crystal & space group & functional & transverse speed of sound in a polycrystal [km/s] & elastic Debye temperature [K] \\
\hline
monoclinic FrBr2 & C2/m & GGA-PBEsol & 0.956 & 89.08 \\
Ba2Al3GaTe8 & P-42m & PET-OMAD-S (machine-learned potential) & 1.676 & 171.4 \\
orthorhombic yttrium tantalate & Cmc21 & HSE06 & 3.284 & 458.7 \\
orthorhombic Cd3SSeTe & Imm2 & LDA & 1.695 & 186.5 \\
monoclinic MnHgCl2 & C2/m & GGA-PBEsol & 1.065 & 119.9 \\
monoclinic SnV2O6 & C2/c & GGA-PBEsol & 2.636 & 394.1 \\
cubic SrCa3Cl8 & Pm-3m & rVV10 & 2.291 & 259.5 \\
monoclinic Cu2Au2SnPbO4 & C2 & r²SCAN & 1.420 & 189.3 \\
tetragonal PtRuCuAl & P42/mmc & GGA-PBEsol & 2.684 & 379.5 \\
Na2CdSnSe2S2 & C2 & MACE-MPA-0 (machine-learned potential) & 1.521 & 165.0 \\
orthorhombic Sr2Zn3HgAl4 & Amm2 & PET-OMAD-S (machine-learned potential) & 2.461 & 296.9 \\
orthorhombic TaPt & Pmma & r²SCAN & 2.321 & 305.9 \\
InCdBiBr4Cl2 & C2 & PET-OMAD-S (machine-learned potential) & 1.088 & 113.2 \\
orthorhombic CaGa2S2Se2 & Cccm & HSE12 & 2.342 & 269.4 \\
In2VAsO8 & Amm2 & PET-OMAD-S (machine-learned potential) & 2.877 & 400.7 \\
rhombohedral Hf3Al4B2 & R32 & optB88-vdW & 3.063 & 408.1 \\
orthorhombic CoPt2Cu3 & Cmcm & MACE-MPA-0 (machine-learned potential) & 2.147 & 303.7 \\
orthorhombic SrCaAl2 & Amm2 & HSE06 & 2.698 & 285.1 \\
tetragonal Cu2AgVTe4 & P-42m & r²SCAN & 1.596 & 174.4 \\
tetragonal Zr4V4SnGe3 & I4mm & PET-MAD-S 1.6 (machine-learned potential) & 2.559 & 328.4 \\
orthorhombic SrPbHf2S6 & Imm2 & r²SCAN & 2.326 & 270.5 \\
orthorhombic W3S8O & Cmmm & HSE06 & 3.335 & 372.8 \\
AuCuGa2Te3Se & Cm & GGA-PBEsol & 1.796 & 200.5 \\
KScTeSe & P1 & PET-OMat-S (machine-learned potential) & 2.253 & 239.8 \\
rhombohedral In4AlP3As2 & R3m & GGA-PBEsol & 2.571 & 290.6 \\
monoclinic Mg2ZrO4 & C2/m & GGA-PBEsol & 3.976 & 565.1 \\
monoclinic Mo3SiGe5 & C2 & MACE-MPA-0 (machine-learned potential) & 3.658 & 489.3 \\
monoclinic TaNb3As2P2 & Cm & PET-MAD-S 1.6 (machine-learned potential) & 3.377 & 436.7 \\
tetragonal GdPt5Al2 & I4/mmm & HSE06 & 2.182 & 289.6 \\
monoclinic Mg3Hf5Zr & Cm & PET-OMAD-S (machine-learned potential) & 1.890 & 223.9 \\
orthorhombic tantalum monohydride & Cccm & r²SCAN & 2.281 & 351.3 \\
orthorhombic Cs2Rb2AuIBr2 & Cmmm & PET-MAD-S 1.6+D3(BJ) (machine-learned potential) & 1.214 & 112.2 \\